BaSrRh₂O₆ (#156) / mBEEF / E<sub>f</sub> -1.90 eV/atom